Simulation summary

Compound, Symmetry, Functional, Result, measured
Na2W4O13, C2, HSE06 hybrid DFT, theoretical minimum vertical gap between the valence and conduction bands 3.86 eV; theoretical electronic band gap E_g with SOC included 3.17 eV, Na2W4O13 (P-1): band gap 3.1 eV
AgZn2AlO4, I-42m, r2SCAN meta-GGA, magnetic moment per atom 0.00 μB per atom, -
ZnMn2O3, "Imm2, #44", r2SCAN+U, heat of formation -1.87 eV/atom, -
BiB3O6, "Pca2_1, #29", r2SCAN meta-GGA, modulus of rigidity (G) 115 GPa; Young's modulus (Y) 274 GPa, -